Calculated properties

1. IrSi (No. 62), vacancy-mediated Si self-diffusion jump, 3.27 Å jump with fractional vector 0, -1, 0: r2SCAN (remark: not checked against measurements; the crystal distorts easily, so it may depend on the cell; may depend on the cell's size; the jump passes through an intermediate minimum) migration energy Em 1.40 eV
2. Mo (No. 229), migration of a substitutional Ta impurity atom into a neighboring V_Mo, 2.73 Å jump with fractional vector 0.5, 0.5, 0.5: RPBE (remark: not checked against measurements) migration energy Em 1.25 eV
3. Au (No. 225), migration of a substitutional Hf impurity atom into a neighboring V_Au, 2.92 Å jump with fractional vector 0, 0.5, 0.5: PBEsol (remark: not checked against measurements; may depend on the cell's size) migration energy Em 1.25 eV
4. Ru (P63/mmc), jump of one solute Cu atom into a neighboring Ru vacancy, 2.7 Å jump with fractional vector 1, 1, 0: RPBE (remark: not checked against measurements) migration energy Em 1.08 eV
5. Ta (No. 229), migration of a substitutional Ru impurity atom into a neighboring V_Ta, 2.86 Å jump with fractional vector 0.5, 0.5, 0.5: RPBE (remark: not checked against measurements) migration energy Em 1.25 eV
6. CuAl (C2/m), jump of one host Al atom into a neighboring Al vacancy, 2.88 Å jump with fractional vector -0.12, 0, -0.5, from the 2d Al site to the 4i Al site whose nearest neighbor is Cu at 2.50 Å, cell with β = 125°: PBEsol (remark: not checked against measurements) migration energy Em 0.08 eV, migration energy of the reverse jump, Em,rev 0.77 eV
7. Ni2Al3 (P-3m1), jump of one host Al atom into a neighboring Al vacancy, 2.88 Å jump with fractional vector 0.33, 0.67, -0.35, from the 1a Al site to the 2d Al site: r2SCAN (remark: not checked against measurements) migration energy Em 0.97 eV, migration energy of the reverse jump, Em,rev 1.04 eV
8. Al (No. 225), migration of a substitutional Hf impurity atom into a neighboring V_Al, 2.83 Å jump with fractional vector 0, 0.5, 0.5: r2SCAN (remark: not checked against measurements) migration energy Em 1.20 eV
9. W (Im-3m), jump of one solute Mo atom into a neighboring W vacancy, 2.74 Å jump with fractional vector 0.5, 0.5, 0.5: PBEsol (remark: not checked against measurements) migration energy Em 1.64 eV
10. Cu (No. 225), migration of a substitutional Hf impurity atom into a neighboring V_Cu, 2.53 Å jump with fractional vector 0, 0.5, 0.5: r2SCAN (remark: not checked against measurements; may depend on the cell's size) migration energy Em 0.25 eV
11. Rh (No. 225), migration of a substitutional In impurity atom into a neighboring V_Rh, 2.69 Å jump with fractional vector 0, 0.5, 0.5: r2SCAN (remark: not checked against measurements) migration energy Em 0.74 eV
12. Nb (No. 229), migration of a substitutional Ag impurity atom into a neighboring V_Nb, 2.86 Å jump with fractional vector 0.5, 0.5, 0.5: r2SCAN (remark: not checked against measurements) migration energy Em 0.95 eV
13. Ag (No. 225), migration of a substitutional Cr impurity atom into a neighboring V_Ag, 2.9 Å jump with fractional vector 0, 0.5, 0.5: PBEsol (remark: not checked against measurements) migration energy Em 0.72 eV
14. Cu2Al3 (No. 164), vacancy-mediated Al self-diffusion jump, 2.8 Å jump with fractional vector 0.33, 0.67, 0.3, from the 2d Al site to an equivalent one: PBEsol (remark: not checked against measurements) migration energy Em 0.43 eV
15. Ir (No. 225), migration of a substitutional Hf impurity atom into a neighboring V_Ir, 2.72 Å jump with fractional vector 0, 0.5, 0.5: r2SCAN (remark: not checked against measurements) migration energy Em 1.55 eV